Calculated properties

With r²SCAN, we obtain for the (20-21) surface of CeB2 (P6/mmm) a work function φ of 2.90 eV.
Calculations on tetragonal Mn2Co2Ni2SnGe(112) (#115) with r²SCAN yield a work function φ of 4.56 eV.
Calculations on the (211) surface of KMoO3 (Pm-3m) with r2SCAN+rVV10 yield a work function φ of 3.64 eV.
With r²SCAN, we obtain for orthorhombic yttrium tin germanide YSnGe(041) (#63) a work function φ of 4.30 eV.
Calculations on the (100) surface plane of tetragonal Pd4Pb intermetallic (#87) with r²SCAN yield a work function φ of 4.53 eV.
Calculations on the (001) surface of Pd3B (P21/c) with r²SCAN yield a work function φ of 4.75 eV.
With r²SCAN, we obtain for the (11-20) surface of Li3Ti3Ta5Co8Si8 (R3m) (no spin) a work function φ of 3.58 eV.
Calculations on tetragonal copper gallium germanide Cu6GaGe(112) (#123) with r²SCAN yield a work function φ of 4.86 eV.
With r2SCAN+rVV10, we obtain for hexagonal potassium tungsten telluride KW3Te3(32-50) (#176) a work function φ of 3.49 eV.
With r²SCAN, we obtain for the (10-10) surface plane of hexagonal LiThCu4 intermetallic (#186) a work function φ of 3.10 eV.
With r²SCAN, we obtain for the (010) surface plane of orthorhombic Ti2TcAl intermetallic (#63) a work function φ of 4.76 eV.
With r²SCAN, we obtain for trigonal zirconium platinum boride ZrPtB(0001) (#164) a work function φ of 4.39 eV.